Simulation summary

[r2SCAN] low-density a-InGaZnO4 (ρ = 5.24 g/cm³), O atom (bonded to 2 In, 1 Ga and 1 Zn; 3.69 Å from the defect) at interstitial H (charge +1; as a hydroxyl; nearest metals In at 2.6 Å, In at 2.7 Å, Ga at 3.0 Å, Ga at 3.1 Å and Zn at 3.1 Å) (remark: not checked against measurements; a learned potential made the glass; without the cell's charged background, about 0.2 eV higher per unit of positive charge; with the core hole its sign may differ): initial-state O 1s core-level shift (CLS) from the mean O binding energy in the defect-free film = 0.50 eV, initial-state chemical shift of the O 1s XPS binding energy from the same atom's defect-free value = 0.29 eV
[r2SCAN] non-crystalline In–Ga–Zn oxide with [In]:[Ga]:[Zn] = 3:1:2, O atom (bonded to 1 In, 1 Ga and 2 Zn; 2.90 Å from the defect) at an O vacancy holding one H (charge +1; as H on metal; the missing O was bonded to 2 In and 1 Ga; nearest metals Ga at 1.8 Å, In at 2.2 Å, In at 2.4 Å, Ga at 3.4 Å and Zn at 3.5 Å) (remark: not checked against measurements; a learned potential made the glass; without the cell's charged background, about 0.2 eV higher per unit of positive charge; with the core hole its sign may differ): initial-state O 1s core-level shift (CLS) from the mean O binding energy in the defect-free film = 1.30 eV, initial-state chemical shift of the O 1s XPS binding energy from the same atom's defect-free value = 0.35 eV
[r2SCAN] amorphous Ga2O3, O atom (bonded to 3 Ga; 1.61 Å from the defect) at an O vacancy holding two H (charge +2; as one H on metal and a hydroxyl; the missing O was bonded to 3 Ga; nearest metals Ga at 1.8 Å, Ga at 1.9 Å, Ga at 2.2 Å, Ga at 2.8 Å and Ga at 2.9 Å) (remark: not checked against measurements; a learned potential made the glass; without the cell's charged background, about 0.2 eV higher per unit of positive charge; with the core hole its sign may differ): initial-state O 1s core-level shift (CLS) from the mean O binding energy in the defect-free film = 0.08 eV, initial-state chemical shift of the O 1s XPS binding energy from the same atom's defect-free value = 0.30 eV
[r2SCAN] non-crystalline In-Ga oxide of metal composition In:Ga = 3:1, O atom (bonded to 3 In and 1 Ga; 2.97 Å from the defect) at interstitial H (charge -1; as a hydroxyl; nearest metals Ga at 2.4 Å, Ga at 2.5 Å, In at 2.7 Å, Ga at 2.8 Å and In at 3.0 Å) (remark: not checked against measurements; a learned potential made the glass; it may ionize in a larger cell; metals trap two of the electrons, and in HSE06 such forms are almost never as stable as charge +1; includes a lasting rearrangement of the glass; without the cell's charged background, about 0.2 eV higher per unit of positive charge; with the core hole its sign may differ): initial-state O 1s core-level shift (CLS) from the mean O binding energy in the defect-free film = 0.29 eV, initial-state chemical shift of the O 1s XPS binding energy from the same atom's defect-free value = -0.33 eV
[r2SCAN] non-crystalline In-Ga oxide of metal composition In:Ga = 2:1, O atom (bonded to 3 In and 1 Ga; 3.60 Å from the defect) at interstitial H (charge -1; as a hydroxyl; nearest metals Ga at 2.4 Å, In at 2.5 Å, Ga at 2.6 Å, In at 2.6 Å and In at 2.7 Å) (remark: not checked against measurements; a learned potential made the glass; metals trap two of the electrons, and in HSE06 such forms are almost never as stable as charge +1; without the cell's charged background, about 0.2 eV higher per unit of positive charge; with the core hole its sign may differ): initial-state O 1s core-level shift (CLS) from the mean O binding energy in the defect-free film = 0.28 eV, initial-state chemical shift of the O 1s XPS binding energy from the same atom's defect-free value = -0.02 eV
[r2SCAN] non-crystalline In–Ga–Zn oxide with [In]:[Ga]:[Zn] = 1:3:2, O atom (of a hydroxyl; neighbours Ga at 1.94 Å (which has 5 O), Zn at 2.00 Å (4 O); H at 0.969 Å; 0.97 Å from the defect) at interstitial H (charge -1; as a hydroxyl; nearest metals Ga at 2.4 Å, Zn at 2.5 Å, In at 3.1 Å, Ga at 3.4 Å and Zn at 3.7 Å) (remark: not checked against measurements; a learned potential made the glass; it may ionize in a larger cell; metals trap two of the electrons, and in HSE06 such forms are almost never as stable as charge +1; without the cell's charged background, about 0.2 eV higher per unit of positive charge; with the core hole its sign may differ): initial-state O 1s core-level shift (CLS) from the mean O binding energy in the defect-free film = 0.71 eV, initial-state chemical shift of the O 1s XPS binding energy from the same atom's defect-free value = 1.21 eV
[r2SCAN] non-crystalline In–Ga–Zn oxide with [In]:[Ga]:[Zn] = 1:3:6, O atom (bonded to 1 Ga and 3 Zn; 2.85 Å from the defect) at interstitial H (charge -1; as a hydroxyl; nearest metals Zn at 2.5 Å, Ga at 2.5 Å, In at 2.6 Å, Zn at 2.6 Å and Zn at 2.9 Å) (remark: not checked against measurements; a learned potential made the glass; metals trap two of the electrons, and in HSE06 such forms are almost never as stable as charge +1; includes a lasting rearrangement of the glass; without the cell's charged background, about 0.2 eV higher per unit of positive charge; with the core hole its sign may differ): initial-state O 1s core-level shift (CLS) from the mean O binding energy in the defect-free film = -0.47 eV, initial-state chemical shift of the O 1s XPS binding energy from the same atom's defect-free value = -0.53 eV
[r2SCAN] non-crystalline In–Ga–Zn oxide with [In]:[Ga]:[Zn] = 4:2:3, O atom (bonded to 2 In and 1 Zn; 3.11 Å from the defect) at an O vacancy holding two H (charge 0; as two H on metals; the missing O was bonded to 4 In; nearest metals In at 2.1 Å, In at 2.2 Å, In at 2.6 Å, In at 2.6 Å and In at 3.3 Å) (remark: not checked against measurements; a learned potential made the glass; with the core hole its sign may differ): initial-state O 1s core-level shift (CLS) from the mean O binding energy in the defect-free film = -0.29 eV, initial-state chemical shift of the O 1s XPS binding energy from the same atom's defect-free value = 0.22 eV